| formula | space group | case | method | theoretical band gap [eV] | observed |
|---|---|---|---|---|---|
| SrMgAg5 | I-4m2 | +0.5% biaxial strain in the (001) plane | HSE06 | 0.00 | - |
| orthorhombic HMnOCl | Cmc2₁ | - | HSE06 | 4.53 | - |
| FeCo7 | Fm-3m | +1% biaxial strain in the (001) plane | PBEsol | 0.00 | - |
| Au4Ag2Cd3 | C2/m | -2.4% biaxial strain in the (010) plane, other dimensions held | PBEsol | 0.00 | - |
| EuGe2-type BaSi₂ | - | +0.8% [112̄0] uniaxial strain | HSE06 | 0.00 | unstrained BaSi2 (orthorhombic, BaSi2 type, Pnma): band gap 1.3 eV (300 K, indirect; one of two listed values) |
| TiMo2 | Fd-3m | - | LAK | 0.00 | - |
| tetragonal ordered PbZr₀.₅Ti₀.₅N₂ | P4mm | using the Ba₂ZrTiN₄ cell parameters | HSE06 | 1.00 | - |
| tetragonal Sc₅InTe₄ | I4/m | at p = 0.5 GPa | PBEsol | 0.00 | - |
| BiAs2Te3 | P-3m1 | +1.2% shear strain between [1-100] and [0001] | r2SCAN+D3(BJ) | 0.00 | - |
| monoclinic CuHg₂GaSe₃S | Cc | - | LDA | 0.00 | - |
| tetragonal LaNiO₂ | P4/mmm | +0.8% [001] uniaxial strain | HISS | 0.00 | - |
| Cd2BiSbO6 | R-3 | on the lattice of Zn2BiSbO6 | PBEsol | 1.90 | - |